DFT results

## removal of one iodine atom from an isolated SiBr3I molecule to leave SiBr3
PBE0-D3(BJ)//ωB97X-D3(BJ) results
remark: not checked against measurements
bond dissociation energy at 0 K: 2.92 eV

## removal of one oxygen atom from an isolated PO2I molecule to leave POI
ωB97M-V//ωB97X-D3(BJ) results
remark: not checked against measurements
bond dissociation energy at 0 K: 4.96 eV

## the gas-phase dissociation MoO2 → MoO + O
r²SCAN-D4//ωB97X-D3(BJ) results
remark: not checked against measurements
bond dissociation energy at 0 K: 6.55 eV

## gas-phase dissociation BH3(thf) → BH2(thf) + H, thf: tetrahydrofuran
PBE0-D3(BJ)//ωB97X-D3(BJ) results
remark: not checked against measurements
bond dissociation energy at 0 K: 4.13 eV

## bond scission in a free Ir(CO)(PF3) molecule to form Ir(PF3) and CO
r²SCAN-D4//ωB97X-D3(BJ) results
remark: not checked against measurements
bond dissociation energy at 0 K: 2.25 eV

## the gas-phase dissociation CFClBr → CFBr + Cl
ωB97M-V//ωB97X-D3(BJ) results
remark: not checked against measurements
bond dissociation energy at 0 K: 2.55 eV

## bond scission in a free IrCl(PF3)2 molecule to form IrCl(PF3) and PF3
r²SCAN-D4//ωB97X-D3(BJ) results
remark: not checked against measurements; includes a large, rough spin-orbit shift
bond dissociation energy at 0 K: 2.86 eV

## gas-phase dissociation c-C4H6F2 → C4H5F2 (SMILES FC1(F)[CH]CC1) + H, parent molecule: 1,1-difluorocyclobutane
B2GP-PLYP-D3(BJ)//ωB97X-D3(BJ) results
remark: not checked against measurements
bond dissociation energy at 0 K: 4.22 eV

## the gas-phase dissociation SiCl3(OMe) → SiCl3 + OCH3
ωB97M-V//ωB97X-D3(BJ) results
remark: not checked against measurements
bond dissociation energy at 0 K: 5.03 eV

## the gas-phase dissociation ReI5 → ReI4 + I
ωB97M-V//ωB97X-D3(BJ) results
remark: not checked against measurements; far from the other functionals
bond dissociation energy at 0 K: 1.20 eV

## the gas-phase dissociation GaH2Et → GaHEt + H
B2GP-PLYP-D3(BJ)//ωB97X-D3(BJ) results
remark: not checked against measurements
bond dissociation energy at 0 K: 3.34 eV

## gas-phase dissociation Si(OH)(OMe)3 → Si(OH)(OMe)2 + OCH3
ωB97M-V//ωB97X-D3(BJ) results
remark: not checked against measurements
bond dissociation energy at 0 K: 5.34 eV

## gas-phase dissociation IrCp(cod) → Ir(cod) + Cp, cod: 1,5-cyclooctadiene
r²SCAN-D4//ωB97X-D3(BJ) results
remark: not checked against measurements
bond dissociation energy at 0 K: 4.77 eV

## gas-phase atomization of WS to W + S
PBE0-D3(BJ)//ωB97X-D3(BJ) results
remark: not checked against measurements; includes a large, rough spin-orbit shift; a ground state's spin is unsure
bond dissociation energy at 0 K: 4.73 eV

## removal of one iodine atom from an isolated GaHI molecule to leave GaH
r²SCAN-D4//ωB97X-D3(BJ) results
remark: not checked against measurements
bond dissociation energy at 0 K: 1.99 eV

## gas-phase dissociation TaF5(thf) → TaF4(thf) + F, thf: tetrahydrofuran
PBE0-D3(BJ)//ωB97X-D3(BJ) results
remark: not checked against measurements
bond dissociation energy at 0 K: 6.20 eV